Calculated properties

the reaction AlCpI* → AlI* + (Cp)* on Al-terminated D023-ZrAl3(110); RPBE//rev-vdW-DF2; activation energy (E_a) relative to the adsorbed reactant state 0.31 eV